We ran r2SCAN on a neutral O vacancy (next to 1 W) in WMoO6 (space group P4mm) (32-atom cell, from the pure elements) and found that its formation energy is 3.53 eV. We ran PET-OMAD-S (machine-learned potential) on a neutral Pb vacancy ($\mathrm{V_{Pb}}$) (next to 3 S and 3 Se) in Pb$_2$SnS$_2$Se (space group #156) (24 atoms per supercell, pure elements as reference) and found that its formation energy is 1.24 eV. When a neutral Ge vacancy (next to 2 Pd, 4 Pt and 2 Si) in PtPdGeSi (space group Pm) (32-atom cell, from the pure elements) is calculated with LDA, the formation energy is 1.21 eV. We ran PBE on a neutral Si vacancy ($\mathrm{V_{Si}}$) (site 1 of 2) in TaTi$_3$Si$_4$ (space group #47) (32 atoms per supercell, pure elements as reference) and found that its formation energy is 1.99 eV. We ran r2SCAN on a neutral P vacancy ($\mathrm{V_{P}}$) in Ca$_3$PI$_3$ (space group #221) (28 atoms per supercell, pure elements as reference) (remark: doubtful: it includes the strain energy of another functional's geometry) and found that its formation energy is 3.72 eV. When a neutral monovacancy ($\mathrm{V_{Os}}$) in Os (space group #194) (36 atoms per supercell, pure elements as reference) is calculated with PBE, the formation energy is 3.06 eV. We ran PBE+D3(BJ) on neutral interstitial Li ($\mathrm{Li_{i}}$) in MgI$_2$O$_6$ (space group #143) (27 atoms per supercell, pure elements as reference) (remark: doubtful) and found that its formation energy is -1.58 eV. We ran PBE+D2 on neutral interstitial H ($\mathrm{H_{i}}$) in SnGeO$_4$ (space group #164) (24 atoms per supercell, pure elements as reference) (remark: doubtful: it includes the strain energy of another functional's geometry) and found that its formation energy is -0.33 eV.